Calculated properties

We ran HSE06 on r2SCAN geometries on an O atom (bonded to 3 In and 1 Ga; 2.95 Å from the defect) at an O vacancy (charge 0; the missing O was bonded to 1 In and 3 Ga; nearest metals Ga at 1.8 Å, Ga at 2.3 Å, Ga at 2.3 Å, In at 2.4 Å and Ga at 3.6 Å) in amorphous InGaZnO4 (remark: such values missed their lab check; a learned potential made the glass; it may ionize in a larger cell; the sign means little, as η is near 1) and found that its ¹⁷O quadrupolar coupling constant C_Q is 2.81 MHz.